{"compound": "rhombohedral Ca7La16Sn8GeO48", "space_group": "R3, rhombohedral", "method": "HSE06", "computed energy band gap [eV]": 4.20}
{"compound": "Hf2GeSiO8", "space_group": "I-4m2", "method": "an optimally tuned hybrid with spin-orbit coupling", "computed energy band gap [eV]": 7.88}